Computed values

MgMnSe2 (space group P-4m2), +1% biaxial strain in the (001) plane by PET-OMat-S (machine-learned potential) -> energy relative to the unstrained cell 0.562 meV/atom, mean in-plane stress, positive in tension 0.334 GPa
AsBiGa₂Sn₄ (space group Aem2), +1.2% equibiaxial strain in (001) by HSE06 -> energy relative to the unstrained cell 1.961 meV/atom, mean in-plane stress, positive in tension 0.809 GPa
Sc2TaNbO8 (space group Pnc2), +2.4% biaxial strain in the (001) plane, other dimensions held by MACE-MPA-0 (machine-learned potential) -> energy relative to the unstrained cell 17.68 meV/atom, mean in-plane stress, positive in tension 9.421 GPa
Mg2CdZnO4 (space group Pm), -0.8% uniaxial strain along [100] by PBEsol+D3 -> energy relative to the unstrained cell 0.163 meV/atom, uniaxial stress, positive in tension -0.519 GPa
AlCu₃Pt₄ (space group I4/mmm), +1% equibiaxial strain in (001) by EAM (force field) (remark: doubtful: it relaxed to a cell whose proportions differ from the given one's by over 8%) -> energy relative to the unstrained cell 1.196 meV/atom, mean in-plane stress, positive in tension 1.413 GPa
Cu₇Hg₃ (space group C2/m), +3% axial strain along [001] at fixed cross-section by PBEsol (remark: doubtful) -> energy relative to the unstrained cell 6.205 meV/atom
CuIr₂Zr₃ (space group Cmmm), -1.5% [001] uniaxial strain by r²SCAN (remark: doubtful) -> energy relative to the unstrained cell 2.060 meV/atom
C₃Ge₆Si₅ (space group Cm), +2% [001] uniaxial strain by SevenNet-0 (machine-learned potential) (remark: doubtful: it relaxed to a cell whose proportions differ from the given one's by over 8%) -> energy relative to the unstrained cell 1.580 meV/atom, uniaxial stress, positive in tension 1.532 GPa
FeGe₃Ir₄Sr₂ (space group P4̄m2), +1.5% [110] uniaxial strain by PET-OMat-S (machine-learned potential) -> energy relative to the unstrained cell 1.590 meV/atom, uniaxial stress, positive in tension 1.810 GPa
Sn (space group Cmcm), +3% biaxial strain in the (001) plane by HSE06 -> energy relative to the unstrained cell 17.86 meV/atom, mean in-plane stress, positive in tension 2.394 GPa
Al₃Ir₂Mn (space group P4/mmm), -3.6% equibiaxial strain in (110) by r²SCAN (remark: doubtful) -> energy relative to the unstrained cell 39.92 meV/atom, mean in-plane stress, positive in tension -13.47 GPa
HgPb₅S₆ (space group C2/m), biaxially strained by +1.6% in the (001) plane, cell otherwise fixed by PET-MAD-S 1.6 (machine-learned potential) -> energy relative to the unstrained cell 4.736 meV/atom, mean in-plane stress, positive in tension 1.754 GPa